Calculated properties

When WTi2P2 (space group P4/mbm) is calculated with DFT (r2SCAN), the reflectance at a wavelength of 450 nm is 45 %, the reflectance at a wavelength of 550 nm is 54 %, the reflectance at a wavelength of 633 nm is 60 % and the reflectance at a wavelength of 650 nm is 61 %.